DFT results

compound, symmetry, system, method, remark, result
ordered Ta0.5Nb0.5S2, "P-3m1, #164", "(0001) biaxial strain, ε = -1%", HSE12s, -, density of states within about 0.4 eV of the Fermi level 0.576 states/eV per atom
Al7Cu2Pt5, "Cmmm, #65", -, BLYP, -, density of states within about 0.4 eV of the Fermi level 0.241 states/eV per atom
Cu2VSc8, "C2/m, #12", -, r²SCAN, -, density of states within about 0.4 eV of the Fermi level 0.754 states/eV per atom; spin polarisation near the Fermi level -14.68 %; largest spin moment on one atom 2.449 μB
Nb6Al2MgC3, "Cm, #8", "ordering with Cm symmetry, 33% of pairs unlike", HSE, -, density of states within about 0.4 eV of the Fermi level 0.331 states/eV per atom
Sn4Pt3Ni5Zr4, "P-43m, #215", -, optB88-vdW, -, density of states within about 0.4 eV of the Fermi level 0.586 states/eV per atom
AuCuSnTe3, P21/m, -, HSE, -, density of states within about 0.4 eV of the Fermi level 0.359 states/eV per atom
SnZrTe10, "Amm2, #38", external pressure of 6 GPa, r²SCAN+rVV10, -, density of states within about 0.4 eV of the Fermi level 0.352 states/eV per atom
TaLu6O12, "R-3, #148", -, optPBE-vdW, -, density of states within about 0.4 eV of the Fermi level 0.501 states/eV per atom
TaWO5, C2/c, -, r²SCAN, -, density of states within about 0.4 eV of the Fermi level 0.299 states/eV per atom
SnReMo2S8, "Amm2, #38", -, r²SCAN+D3(BJ), -, density of states within about 0.4 eV of the Fermi level 0.276 states/eV per atom
Pt3VSe4Te4, "P3m1, #156", (0001)-layered antiferromagnetic order, r²SCAN+D3(BJ), -, density of states within about 0.4 eV of the Fermi level 0.400 states/eV per atom; largest spin moment on one atom 1.869 μB; energy relative to the ferromagnetic start 0.93 meV per V atom
PbGaPt10, "Pmmm, #47", -, LDA, -, density of states within about 0.4 eV of the Fermi level 0.840 states/eV per atom
Hf12Te3S, P1, "+3.6% biaxial strain in the (001) plane, other dimensions held", GGA-PBEsol, -, "density of states within about 0.4 eV of the Fermi level 0.720 states/eV per atom; energy relative to the unstrained cell 44.53 meV/atom; mean in-plane stress, positive in tension 8.719 GPa"
SnCdCu2S3Se, "Cc, #9", -, r²SCAN, -, density of states within about 0.4 eV of the Fermi level 0.307 states/eV per atom; energy relative to the Cm order with 67% unlike pairs 84.12 meV/atom
RhIrZrMg, "P-42m, #111", -, MS-PBEl, -, density of states within about 0.4 eV of the Fermi level 0.317 states/eV per atom
InPdZrLi, "P-43m, #215", -, mBEEF, -, density of states within about 0.4 eV of the Fermi level 0.296 states/eV per atom
NbTa5Mo6, Immm, +5.4% shear strain between [001] and [010], HSE, -, density of states within about 0.4 eV of the Fermi level 0.619 states/eV per atom
ordered Hf0.5Zr0.5V3Ge2, "Amm2, #38", "(001) biaxial strain, ε = +2.4%", HSE, "doubtful: the average over energy may be far from the value at the Fermi level itself, and can even change the other way", density of states within about 0.4 eV of the Fermi level 0.318 states/eV per atom
Ta6V2HfC6, "Immm, #71", "(010) biaxial strain, ε = -3.6%", GGA-PBEsol, "doubtful: the average over energy may be far from the value at the Fermi level itself, and can even change the other way", density of states within about 0.4 eV of the Fermi level 0.433 states/eV per atom
CrTi3Se8, "P-3m1, #164", -, LDA, -, density of states within about 0.4 eV of the Fermi level 0.382 states/eV per atom; spin polarisation near the Fermi level 38.43 %; largest spin moment on one atom 2.682 μB
IrRuO4, "Pmn2_1, #31", "(001) biaxial strain, ε = -1.2%", GGA-PBEsol, "doubtful: the average over energy may be far from the value at the Fermi level itself, and can even change the other way", density of states within about 0.4 eV of the Fermi level 0.539 states/eV per atom
Co4FeCr3, "P2_1/m, #11", -, r²SCAN, -, density of states within about 0.4 eV of the Fermi level 0.978 states/eV per atom; energy relative to the Fmm2 order -0.395 meV/atom
Co2N, Pbcn, -, r²SCAN-L, -, density of states within about 0.4 eV of the Fermi level 1.052 states/eV per atom
WNb3Hf2N6, "Amm2, #38", -, r²SCAN, -, density of states within about 0.4 eV of the Fermi level 0.297 states/eV per atom